| Crystal | Symmetry | System | Functional | Remark | Result |
|---|---|---|---|---|---|
| Pt2Sc5 | C2/c | - | r2SCAN | - | bulk modulus B_0 84 GPa |
| Ga4CdBaO8 | P-31m | (0001) facet | r2SCAN | may be polar | surface energy per unit area 1.68 J/m^2 |